Simulation summary

Within r2SCAN+rVV10, HgIn2Se4 (Pc) is found to have a density-of-states mass of the electrons of 0.12 mₑ, an electron mass in the lightest direction of 0.11 mₑ, an electron mass in the heaviest direction of 0.14 mₑ, an electrons' distance to the next band at their edge of 0.92 eV, a density-of-states mass of the holes of 1.41 mₑ and a hole mass in the lightest direction of 1.09 mₑ.

ordered Sn₀.₅Ge₀.₅S (Pmn2₁, #31) was studied in r2SCAN+rVV10, where its density-of-states mass of the electrons equals 0.65 mₑ, its electron mass in the lightest direction equals 0.30 mₑ, its electron mass in the heaviest direction equals 0.56 mₑ, its electrons' distance to the next band at their edge equals 0.82 eV, its density-of-states mass of the holes equals 0.93 mₑ and its hole mass in the lightest direction equals 0.30 mₑ.

CdAs₂ (I4₁22, #98) was studied in r2SCAN+D4, where its density-of-states mass of the electrons equals 0.30 mₑ, its electrons' least distance to the next band, among the states near their edge equals 1.90 eV, its electron mass in the lightest direction equals 0.11 mₑ, its electron mass in the heaviest direction equals 0.45 mₑ, its electrons' distance to the next band at their edge equals 2.66 eV and its density-of-states mass of the holes equals 0.54 mₑ. When it is measured, the electron mass is 0.2 m_e.

Hg₂WO₄ (C2/c, #15) was studied in r2SCAN+D4, where its density-of-states mass of the electrons equals 1.88 mₑ, its electrons' least distance to the next band, among the states near their edge equals 0.04 eV, its electron mass in the lightest direction equals 0.25 mₑ, its electron mass in the heaviest direction equals 3.31 mₑ, its electrons' distance to the next band at their edge equals 0.35 eV and its density-of-states mass of the holes equals 1.18 mₑ.

Within r²SCAN, α-NaSbS₂ is found to have a density-of-states mass of the electrons of 1.20 mₑ, an electron mass in the lightest direction of 0.18 mₑ, an electron mass in the heaviest direction of 4.13 mₑ, an electrons' distance to the next band at their edge of 0.11 eV, a density-of-states mass of the holes of 0.35 mₑ and a hole mass in the lightest direction of 0.21 mₑ.

NiAs-type BaO (P6₃/mmc, #194) was studied in r²SCAN, where its density-of-states mass of the electrons equals 0.58 mₑ, its electron mass in the lightest direction equals 0.38 mₑ, its electron mass in the heaviest direction equals 0.69 mₑ, its electrons' distance to the next band at their edge equals 1.81 eV, its density-of-states mass of the holes equals 2.58 mₑ and its hole mass in the lightest direction equals 1.60 mₑ. As measured, BaO (phase not stated) has an electron mass of 0.86 m_e (500 to 700 K, polaron, Hall mobility).

Within r2SCAN+rVV10, β-TeI (C2/m, #12) is found to have a density-of-states mass of the electrons of 0.72 mₑ, an electron mass in the lightest direction of 0.17 mₑ, an electron mass in the heaviest direction of 5.89 mₑ, an electrons' distance to the next band at their edge of 0.06 eV, a density-of-states mass of the holes of 2.43 mₑ and a hole mass in the lightest direction of 0.93 mₑ.

Within r2SCAN+rVV10, 3R-Lu₂CCl₂ is found to have a density-of-states mass of the electrons of 2.79 mₑ, an electron mass in the lightest direction of 0.34 mₑ, an electrons' distance to the next band at their edge of 3.52 eV, a density-of-states mass of the holes of 4.84 mₑ, a hole mass in the lightest direction of 1.62 mₑ and a hole mass in the heaviest direction of 40.82 mₑ.

B1 CrN was studied in r²SCAN, where its density-of-states mass of the electrons equals 0.54 mₑ, its electron mass in the lightest direction equals 0.22 mₑ, its electron mass in the heaviest direction equals 0.22 mₑ, its electrons' distance to the next band at their edge equals 0.09 eV, its density-of-states mass of the holes equals 2.89 mₑ and its hole mass in the lightest direction equals 1.04 mₑ.

NaAg₃O₂ (Ibam, #72) was studied in r²SCAN, where its density-of-states mass of the electrons equals 1.10 mₑ, its electron mass in the lightest direction equals 0.84 mₑ, its electron mass in the heaviest direction equals 1.28 mₑ, its electrons' distance to the next band at their edge equals 1.14 eV, its density-of-states mass of the holes equals 1.39 mₑ and its hole mass in the lightest direction equals 0.75 mₑ.

BiSbIBr (C2/m, #12) was studied in r2SCAN+rVV10, where its density-of-states mass of the electrons equals 0.41 mₑ, its electron mass in the lightest direction equals 0.14 mₑ, its electron mass in the heaviest direction equals 2.04 mₑ, its electrons' distance to the next band at their edge equals 0.75 eV, its density-of-states mass of the holes equals 1.16 mₑ and its hole mass in the lightest direction equals 0.38 mₑ.

Sr₂GaNbO₆ (R3̄, #148) was studied in r2SCAN+rVV10, where its density-of-states mass of the electrons equals 5.54 mₑ, its electron mass in the lightest direction equals 1.89 mₑ, its electron mass in the heaviest direction equals 2.14 mₑ, its electrons' distance to the next band at their edge equals 0.02 eV, its density-of-states mass of the holes equals 9.65 mₑ and its hole mass in the lightest direction equals 2.05 mₑ.

K₃Au₃Bi₂ (R3̄m, #166) was studied in r2SCAN+rVV10, where its density-of-states mass of the electrons equals 0.41 mₑ, its electron mass in the lightest direction equals 0.13 mₑ, its electron mass in the heaviest direction equals 6.23 mₑ, its electrons' distance to the next band at their edge equals 1.04 eV, its density-of-states mass of the holes equals 1.83 mₑ and its hole mass in the lightest direction equals 0.39 mₑ.

Within r²SCAN, RbSbO₂ (C2/c, #15) is found to have a density-of-states mass of the electrons of 1.08 mₑ, an electron mass in the lightest direction of 0.66 mₑ, an electron mass in the heaviest direction of 1.80 mₑ, an electrons' distance to the next band at their edge of 1.59 eV, a density-of-states mass of the holes of 7.05 mₑ and a hole mass in the lightest direction of 1.15 mₑ.

SrLaFe₂N₃ (C2, #5) was studied in r²SCAN, where its density-of-states mass of the electrons equals 7.29 mₑ, its electron mass in the lightest direction equals 3.99 mₑ, its electron mass in the heaviest direction equals 6.34 mₑ, its electrons' distance to the next band at their edge equals 0.34 eV, its density-of-states mass of the holes equals 3.52 mₑ and its hole mass in the lightest direction equals 0.68 mₑ.

Within r2SCAN+rVV10, cotunnite-type PbBr2 (Pnma) is found to have a density-of-states mass of the electrons of 2.05 mₑ, an electron mass in the lightest direction of 0.51 mₑ, an electron mass in the heaviest direction of 1.14 mₑ, an electrons' distance to the next band at their edge of 0.04 eV, a density-of-states mass of the holes of 7.67 mₑ and a hole mass in the lightest direction of 1.28 mₑ.

HgCd(CO₃)₂ (P2, #3) was studied in r²SCAN, where its density-of-states mass of the electrons equals 0.61 mₑ, its electron mass in the lightest direction equals 0.44 mₑ, its electron mass in the heaviest direction equals 1.23 mₑ, its electrons' distance to the next band at their edge equals 3.00 eV, its density-of-states mass of the holes equals 3.26 mₑ and its hole mass in the lightest direction equals 1.54 mₑ.

RbLiHfSe₃ (Cmcm, #63) was studied in r2SCAN+rVV10, where its density-of-states mass of the electrons equals 2.10 mₑ, its electron mass in the lightest direction equals 0.32 mₑ, its electron mass in the heaviest direction equals 18.24 mₑ, its electrons' distance to the next band at their edge equals 0.81 eV, its density-of-states mass of the holes equals 0.70 mₑ and its hole mass in the lightest direction equals 0.20 mₑ.

Within r2SCAN+rVV10, TlInS₂ (P6₃/mmc, #194) is found to have a density-of-states mass of the electrons of 1.42 mₑ, an electron mass in the lightest direction of 0.35 mₑ, an electron mass in the heaviest direction of 2.87 mₑ, an electrons' distance to the next band at their edge of 0.00 eV, a density-of-states mass of the holes of 1.11 mₑ and a hole mass in the lightest direction of 0.15 mₑ.

Li2SiO3 (Cmc21) was studied in r²SCAN, where its density-of-states mass of the electrons equals 0.56 mₑ, its electron mass in the lightest direction equals 0.52 mₑ, its electron mass in the heaviest direction equals 0.63 mₑ, its electrons' distance to the next band at their edge equals 3.50 eV, its density-of-states mass of the holes equals 4.78 mₑ and its hole mass in the lightest direction equals 2.18 mₑ.

hexagonal La2O3 (P-3m1) was studied in r²SCAN, where its density-of-states mass of the electrons equals 2.90 mₑ, its electron mass in the lightest direction equals 1.22 mₑ, its electron mass in the heaviest direction equals 2.11 mₑ, its electrons' distance to the next band at their edge equals 1.03 eV, its density-of-states mass of the holes equals 9.79 mₑ and its hole mass in the lightest direction equals 1.28 mₑ.

Within r2SCAN+rVV10, RbAgTe (P4/nmm, #129) is found to have a density-of-states mass of the electrons of 0.18 mₑ, an electron mass in the lightest direction of 0.18 mₑ, an electron mass in the heaviest direction of 0.19 mₑ, an electrons' distance to the next band at their edge of 0.47 eV, a density-of-states mass of the holes of 3.26 mₑ and a hole mass in the lightest direction of 0.48 mₑ.

Within r²SCAN, double perovskite Ba₂MgTeO₆ is found to have a density-of-states mass of the electrons of 0.37 mₑ, an electron mass in the lightest direction of 0.38 mₑ, an electron mass in the heaviest direction of 0.38 mₑ, an electrons' distance to the next band at their edge of 2.80 eV, a density-of-states mass of the holes of 7.01 mₑ and a hole mass in the lightest direction of 2.12 mₑ.

AgPt₂Se₃ (P3̄m1, #164) was studied in r2SCAN+rVV10, where its density-of-states mass of the electrons equals 0.69 mₑ, its electron mass in the lightest direction equals 0.15 mₑ, its electron mass in the heaviest direction equals 0.38 mₑ, its electrons' distance to the next band at their edge equals 1.65 eV, its density-of-states mass of the holes equals 4.32 mₑ and its hole mass in the lightest direction equals 0.78 mₑ.

Within r2SCAN+rVV10, CaSiI₄ (P2₁/m, #11) is found to have a density-of-states mass of the electrons of 2.24 mₑ, an electron mass in the lightest direction of 0.23 mₑ, an electrons' distance to the next band at their edge of 0.21 eV, a density-of-states mass of the holes of 4.73 mₑ, a hole mass in the lightest direction of 0.81 mₑ and a hole mass in the heaviest direction of 8.57 mₑ.

Within r2SCAN+rVV10, CaIn₂Te₄ (R3̄m, #166) is found to have a density-of-states mass of the electrons of 0.11 mₑ, an electron mass in the lightest direction of 0.11 mₑ, an electron mass in the heaviest direction of 0.16 mₑ, an electrons' distance to the next band at their edge of 0.95 eV, a density-of-states mass of the holes of 2.34 mₑ and a hole mass in the lightest direction of 0.72 mₑ.

Within r2SCAN+D4, BiBr3 (Cmcm) is found to have a density-of-states mass of the electrons of 2.00 mₑ, an electrons' least distance to the next band, among the states near their edge of 0.00 eV, an electron mass in the lightest direction of 0.11 mₑ, an electron mass in the heaviest direction of 23.45 mₑ, an electrons' distance to the next band at their edge of 0.17 eV and a density-of-states mass of the holes of 1.77 mₑ.

Within r²SCAN, TeO2 (P21/c) is found to have a density-of-states mass of the electrons of 0.86 mₑ, an electron mass in the lightest direction of 0.37 mₑ, an electron mass in the heaviest direction of 1.69 mₑ, an electrons' distance to the next band at their edge of 0.55 eV, a density-of-states mass of the holes of 1.84 mₑ and a hole mass in the lightest direction of 0.86 mₑ.

Sc₃Ga₅O₁₂ (Pc, #7) was studied in r²SCAN, where its density-of-states mass of the electrons equals 0.40 mₑ, its electron mass in the lightest direction equals 0.38 mₑ, its electron mass in the heaviest direction equals 0.48 mₑ, its electrons' distance to the next band at their edge equals 1.30 eV, its density-of-states mass of the holes equals 9.07 mₑ and its hole mass in the lightest direction equals 5.43 mₑ.

BiBr₂Cl (Pnma, #62) was studied in r2SCAN+rVV10, where its density-of-states mass of the electrons equals 1.64 mₑ, its electron mass in the lightest direction equals 0.41 mₑ, its electron mass in the heaviest direction equals 1.28 mₑ, its electrons' distance to the next band at their edge equals 0.15 eV, its density-of-states mass of the holes equals 2.99 mₑ and its hole mass in the lightest direction equals 1.58 mₑ.

Li2LaSiN3 (C2/m) was studied in r²SCAN, where its density-of-states mass of the electrons equals 2.02 mₑ, its electron mass in the lightest direction equals 0.36 mₑ, its electron mass in the heaviest direction equals 28.81 mₑ, its electrons' distance to the next band at their edge equals 0.70 eV, its density-of-states mass of the holes equals 1.34 mₑ and its hole mass in the lightest direction equals 0.64 mₑ.

Within r2SCAN+U, double perovskite La₂FeCrO₆ (R3̄, #148) is found to have a density-of-states mass of the electrons of 9.25 mₑ, an electrons' least distance to the next band, among the states near their edge of 0.00 eV, an electron mass in the lightest direction of 4.44 mₑ, an electron mass in the heaviest direction of 4.45 mₑ, an electrons' distance to the next band at their edge of 0.22 eV and a density-of-states mass of the holes of 6.19 mₑ.